First-principles data

MoO2Cl2* on bixbyite Y2O3(111) fluorinated to 9.3 F per nm² (0.52 intact molecules per nm²) was studied in r²SCAN+rVV10 (remark: one of several forms of this termination), where its shortest bond from adsorbate O to surface Y equals 2.62 Å, its shortest bond from adsorbate Cl to surface Y equals 2.76 Å, its shortest bond from adsorbate Mo to surface O equals 1.89 Å, its largest change in Mo-Cl bond length on adsorption equals 0.364 Å and its largest change in Mo-O bond length on adsorption equals 0.056 Å.